Calculated properties

TiCo₃ [I4/mmm, #139] by PBEsol → magnetic moment per atom 0.74 μB/atom
La₂Pd₃Zn₆ [P6̄2m, #189], (101̄0)-oriented surface, thickness t = 6.6 Å by r2SCAN → E_surf 1.15 J/m²
Ir₅Sn₇ [I4mm, #107] by HSE06 → electronic density of states near the Fermi level (within about 0.4 eV) 0.291 states/eV per atom
Ti₅Ru₄Zn [P4/mmm, #123], neutral Ti vacancy defect (VTi) (site 1 of 3), simulation box of 40 atoms by HISS → electronic density of states near the Fermi level (within about 0.4 eV) 0.267 states/eV per atom
Pb₄SnSTe₄ [Cm, #8], As atom occupying a Te lattice site (AsTe) (site 4 of 4), 1/12 substitution by SevenNet-0 (machine-learned potential) (remark: doubtful: it includes the strain energy of another functional's geometry) → substitutional energy 0.78 eV
InBiS [C2/m], sheet, 5 layers by r²SCAN+D3(BJ)+SOC → electron affinity 4.03 eV
Ti₂Ru₃IrAl₂ [P4/mmm, #123], neutral antisite Ti on the Ru sublattice (TiRu) (next to 8 Ti), 32-atom host supercell, chemical potentials taken from the elemental phases by LDA (remark: doubtful: it includes the strain energy of another functional's geometry) → defect formation enthalpy ΔHf 1.62 eV
FeNi₂ [I4/mmm, #139], (110)-oriented surface, thickness t = 8.7 Å by EAM (force field) → E_surf 1.88 J/m²
stannite Cu₂CdSiTe₄ [I4̄2m, #121], Ta atom occupying a Cd lattice site (TaCd), 20% Ta-doped by PBEsol+SOC (remark: doubtful) → net spin magnetisation per cell 0.493 μ_B, maximum local spin moment 0.304 μ_B, largest orbital moment magnitude on any atom 0.168 μ_B
SnPtS3Te [Cm], neutral S vacancy (site 3 of 6), 24-atom cell by HSE06+D3(BJ) → electronic density of states near the Fermi level (within about 0.4 eV) 0.073 states/eV per atom
TaSn₂ [P6₂22, #180], (112̄0)-oriented surface, thickness t = 11.6 Å by r2SCAN → E_surf 1.19 J/m²
TaTi₂SiC₄ [P3m1, #156] by r2SCAN → electronic density of states near the Fermi level (within about 0.4 eV) 0.229 states/eV per atom
V3Cr3Ge2 [R32], (10-10) surface, 3.8 Å film by PBEsol → theoretical VBM–CBM gap 0.00 eV
YPdGa [Pnma, #62] by r2SCAN → E_f -0.96 eV per atom
Cu₇Al [Fm3̄m, #225], neutral antisite Al on the Cu sublattice (AlCu) (next to 2 Al and 10 Cu), simulation box of 32 atoms by HSE06 → electronic density of states near the Fermi level (within about 0.4 eV) 0.218 states/eV per atom
LiLa₂O₃H [Immm, #71] by HSE06 → theoretical direct band gap 3.974 eV
IrRh2Co4 [C2/m], Pd substituting for Rh, 1 in 10 by MACE-MPA-0 (machine-learned potential) → substitutional energy 0.18 eV
Mg2Cd2HgS5 [Cm], (010) surface, 6.1 Å film by HSE06 → theoretical VBM–CBM gap 3.01 eV
Sr4SnSiO8 [F222] by AM05 → atomic volume 16.5 Å³ per atom
MnAu₃ [I4/mmm, #139], (100)-oriented surface, thickness t = 4.0 Å by HSE06 (remark: doubtful: it includes the strain energy of another functional's geometry) → E_surf 1.06 J/m²
Bi₃SeS₃ [P2₁/m, #11], (010)-oriented surface, thickness t = 7.7 Å by PBEsol → electron affinity 4.10 eV
HgZn2SSe2 [P1] by HSE06 → theoretical VBM–CBM gap 1.44 eV
InAlTe3 [Cc] by r²SCAN+D3(BJ)-ATM → atomic volume 34.2 Å³ per atom
Nb₂MoGe₆ [C222, #21], (001)-oriented surface, thickness t = 6.7 Å by OFR2 (remark: doubtful: it includes the strain energy of another functional's geometry) → E_surf 1.82 J/m²